Calculated properties

r2SCAN predicts that an H atom (neighbours In at 1.90 Å (which has 5 O), Zn at 2.12 Å (4 O), Ga at 2.14 Å (4 O); nearest O at 2.50 and 2.52 Å) at interstitial H (charge -1; as H on metal; nearest metals In at 1.9 Å, Zn at 2.1 Å, Ga at 2.1 Å, Zn at 2.3 Å and In at 3.1 Å) in InGaZnO4 in the amorphous state (remark: such values missed their lab check, which had only other elements; a learned potential made the glass; usually not the lowest form at this charge) has a ²H C_Q of 0.035 MHz and a quadrupole asymmetry parameter η of 0.33.